Calculated properties

hafnium nitride (HfN) [P6_3/mmc, #194] was studied in DFT-r2SCAN, where its electronic DOS g(EF) equals 0.264 states/eV per atom. ScCd3Ag4 [Im-3m] was studied in vdW-DF-C09, where its electronic DOS g(EF) equals 0.509 states/eV per atom. Within DFT-PBE, ReSTe [P-6m2, #187] is found to have an electronic DOS g(EF) of 0.787 states/eV per atom, a spin polarization around the Fermi energy of 13.42 % and a highest spin moment of any atom of 0.356 μ_B. Within DFT-r2SCAN, TaSiC2 [P63mc] (at 6 GPa) is found to have an electronic DOS g(EF) of 0.328 states/eV per atom.